Calculated properties

At the binary-encounter-Bethe (BEB) theory on G0W0 levels//ωB97X-D3(BJ) level, gaseous In(EtCp)Me2 (name: (ethylcyclopentadienyl)dimethylindium) (remark: not checked against measurements) shows an electron kinetic energy at the ionisation cross-section peak (E_peak) of 71 eV.